First-principles data

an O vacancy with added NH near the interface of amorphous HfO2 on amorphous In2O3, 2.0 Å into the amorphous HfO2 from interface 1 | HISS (remark: one site in one model; a metastable level in HSE06; the passivant doesn't stay bonded at the defect; the same calculation in HSE06 missed its lab check) | (+1/0) charge transition level above the VBM of amorphous In2O3 1.88 eV